formula	symmetry	case	functional	result
tetragonal PdCrTiO₆	P4₂nm, no. 102	-	HSE06	theoretical band gap 1.95 eV
(101̄3) hexagonal LaHf₃N₄ surface	P6₃/mmc, no. 194	-	r2SCAN	surface energy 1.79 J/m2
BaLaSn	I4/mmm	-	r2SCAN	density 5.41 g/cm³; energy above competing phases 30 meV/atom; cohesive energy 3.80 eV/atom; states at Fermi level 0.50 per eV per atom
(111) CuAl2-type Fe₂B surface	-	-	r2SCAN	surface energy 2.84 J/m2
V4C3	Cmmm	(010) surface	r2SCAN	surface energy 2.23 J/m2
wolframite-type ScTaO₄	-	-	G0W0 with the Bethe-Salpeter equation (from r2SCAN)	theoretical optical gap by G0W0 and the Bethe-Salpeter equation 5.57 eV; energy of the lowest direct exciton by G0W0 and the Bethe-Salpeter equation 5.57 eV; theoretical binding energy of the exciton that the optical gap counts 0.78 eV
tetragonal AgInSiSe₄	I4̄, no. 82	-	HSE06	energy of formation -0.54 eV/atom
tetragonal Rb₃Au₂Br	P4/mmm, no. 123	-	HSE06	theoretical band gap 1.16 eV
(001) tetragonal YZr₄N₄ surface	I4/m, no. 87	-	r2SCAN	surface energy 1.52 J/m2
Ti4TaRe	P4/mmm	-	PBEsol+DMFT at 600 K with a fixed double counting	magnetic ions' share of the states at the poorer edge of the gap by DMFT, taken as 0 if there is no gap or a wide band sets it 0.00 %
Al2SnO5	Pnnm	-	G0W0@r2SCAN	least direct gap by G0W0 from r2SCAN 5.56 eV; excess of the least direct gap over the band gap by G0W0 from r2SCAN 0.00 eV
(011) triclinic Ca₄ZrN₄ surface	P1̄, no. 2	-	r2SCAN	surface energy 1.16 J/m2